Calculated properties

Compound, Case, Method, Remark, "Log10 of the net rate per site in s⁻¹, ignoring competing reactions (150 °C)", "Log10 of the net rate per site in s⁻¹, ignoring competing reactions (250 °C)", "Log10 of the net rate per site in s⁻¹, ignoring competing reactions (350 °C)", "Log10 of the net rate per site in s⁻¹, ignoring competing reactions (450 °C)"
α-cristobalite SiO2(101) with 4.9 single silanols per nm², "reaction O-H* + Ru(PhEt)(Et-chd) → O-Ru(Et-chd)(PhEt·H)* (Ru(PhEt)(Et-chd) = (1-ethyl-1,4-cyclohexadiene)(ethylbenzene)ruthenium), 1.63 nm² cell, gas at 10 Pa", transition-state theory on rev-vdW-DF2//r2SCAN+rVV10, "this method missed its lab check on sticking probabilities; a lower path may exist; the product can fall back, so it assumes a further step that takes 1 s; with estimated vibrations", -15.4, -15.4, -15.5, -15.5